r2SCAN run on CoTiB [P6̄2m, #189] finished: bulk modulus = 251 GPa
r2SCAN run on RbTcN2 [Cmce] finished: bulk modulus = 44 GPa